Simulation summary

Q: What does HSE06 hybrid DFT give for Ba$_{2}$Ca$_{2}$Zn$_{2}$AsPBi$_{2}$ (Cm) (at 1.5 GPa)?
A: The longest distance from Bi to its first shell of neighbours is 2.760 Å and the change in volume is -3.340 %.

Q: What does EAM (force field) give for Fe3Co4Pt3 (P3m1)?
A: The elastic constant C44 is 53.56 GPa, the Poisson's ratio (Hill average) is 0.373, the longitudinal speed of sound in a polycrystal is 4.289 km/s, the transverse speed of sound in a polycrystal is 1.929 km/s and the elastic Debye temperature is 281.0 K.

Task: estimate the SevenNet-0 (machine-learned potential) result for NpF$_{4}$ (I4$_{1}$/amd) (remark: doubtful: it relaxed to a cell whose proportions differ from the given one's by over 8%).
Answer: volume 15 Å³/atom

Q: What does HSE06+D3 give for Se3S (C2) (C2 order with 0% unlike pairs)?
A: The calculated band gap is 2.4 eV.

Q: What does WC give for Ga3NP2 (P3m1)?
A: The volume is 18 Å³/atom.

Task: estimate the MS0 result for Nb2MoReTe8 (P3m1) (remark: doubtful: the cells may be in different spin or electronic states, so their differences needn't come from the stated change).
Answer: magnetic moment 0.1 μB/atom

Task: estimate the N12 result for AgCuHgGeTe$_{4}$ (P1).
Answer: density of states within about 0.4 eV of the Fermi level 0.277 states/eV per atom

Q: What does HSE06 hybrid DFT give for SrBi$_{2}$HfO$_{6}$ (R3)?
A: The calculated smallest direct gap is 4.368 eV and the median energy of the optical transitions is 8.018 eV.